First-principles data

Formula & Space group & System & Theory & Remark & Result \\
\hline
Li3BiF6 & P-1 & gap: HSE06, wavelength: 589, thickness: 500 & r2SCAN with independent particles and HSE06's gap, where absorption reaches 1 per μm & by direct transitions alone, 0.29 eV above the indirect gap & photon energy at α = 1 × 10⁴ cm⁻¹ 6.95 eV \\
Rb$_{2}$LiYF$_{6}$ & Fm$\bar{3}$m, no. 225 & gap: HSE06 & the Bethe-Salpeter equation (on r2SCAN's bands, from HSE06's gap) & - & excitation energy of the lowest bright exciton (using the HSE06 band gap) 7.28 eV \\